Computed values

| compound | space group | system | method | result | measured |
|---|---|---|---|---|---|
| Zn3Cd2MgTe6 | Cm, #8 | -2.25% equibiaxial strain in (010) | PET-OMat-S (machine-learned potential) | cell volume per atom 31.7 Å^3/atom | - |
| C6H4N2O4 | P2_1/c, #14 | P = 1.5 GPa | HSE06+D3 | computed bandgap energy 3.38 eV | - |
| Co4TaTi3 | P4/mmm, #123 | - | r2SCAN | computed bandgap energy 0.00 eV | - |
| IrCo2NiAl4 | R-3m | - | MS-B86bl | magnetization M 0.22 μ_B/atom | - |
| Ge5Si7C4 | Pm, #6 | uniaxial [001] strain of -1% | r2SCAN | unit cell dimension a 7.111 Å; lattice parameter b 3.523 Å; c lattice constant 10.49 Å; calculated density 4.072 g/cm³; mean distance to the closest neighbouring atom 2.072 Å; smallest first-neighbour distance of germanium 2.007 Å | - |
| LuAgS2 | I41md | at 6 GPa | HSE06 | unit cell dimension a 5.279 Å; c lattice constant 11.31 Å; calculated density 7.309 g/cm³; mean distance to the closest neighbouring atom 2.632 Å; smallest first-neighbour distance of lutetium 2.624 Å; longest Lu–neighbour distance in the first coordination sphere 2.648 Å | - |
| double perovskite NiMnSc2O6 | - | - | MACE-MPA-0 (machine-learned potential) | cell volume per atom 10.3 Å^3/atom | - |
| scandium aluminate | R-3, #148 | - | PBEsol | harmonic average of the effective mass of holes over crystal directions 1.067 m0; polycrystalline shear modulus in the Voigt-Reuss-Hill approximation 101.8 GPa; Hill-averaged Young's modulus 253.5 GPa; second-order elastic constant C11 393.2 GPa; second-order elastic constant C12 165.1 GPa | ScAlO3 (perovskite, Pnma): shear modulus 140 GPa (isotropic aggregate) |